DFT results

formula; system; theory; remark; result
amorphous MoO3 with 4.1 OH per nm² (a model of molybdenum's native oxide); reaction MoF6 → MoF5* + F* (with one of the surface's OH pulled off it and onto the Mo, so that the unit has no bond to the surface), 1.46 nm² cell; optB88-vdW//r2SCAN+rVV10; "not checked against measurements; a product has no bond to the surface, and might desorb; one patch of a glass that a learned potential made"; E(adsorbed products) − E(separated reactants) -0.72 eV
5-layer stack of WS2 in AbA BcB CbC BcB AbA stacking; stacking listed bottom to top, anions in uppercase; HSE06 on r2SCAN+rVV10 geometries; not checked against measurements; "mean electrostatic potential at the atomic positions in layer 2 referenced to that in layer 1 (bottom layer counted first) -42.1 mV; mean electrostatic potential at the atomic positions in layer 3 referenced to that in layer 2 (bottom layer counted first) -0.4 mV; mean electrostatic potential at the atomic positions in layer 4 referenced to that in layer 3 (bottom layer counted first) 0.4 mV; mean electrostatic potential at the atomic positions in layer 5 referenced to that in layer 4 (bottom layer counted first) 42.2 mV"